| Formula | Space group | Functional | Volume per atom [Å³ per atom] |
|---|---|---|---|
| Sn<sub>2</sub>Si | C222<sub>1</sub> | DFT (r2SCAN) | 32 |